Calculated properties

With r2SCAN ΔSCF on r2SCAN+rVV10 geometries, we obtain for a surface Si atom (bonded to H and 3 Si; 0.3 Å below the adsorbate-free surface's top heavy atom) beside reacted H2S (split into SH (on Si) and H (on Si)) on bare Si(100) slab with p(2×2) dimer buckling (coverage 0.85 × 10¹⁴ cm⁻²) (remark: its lab check passed, but had no case like this; other products may be lower) a core-level Si 2p3/2 binding energy (from the vacuum level of the adsorbate-free surface, calibrated to one measured line) of 104.60 eV, a core-level Si 2p3/2 binding-energy shift (relative to the substrate's own line) of 0.36 eV, an initial-state part of the Si 2p3/2 shift (relative to the substrate's own line) of 0.16 eV and a final-state (screening) part of the Si 2p3/2 shift (relative to the substrate's own line) of 0.20 eV.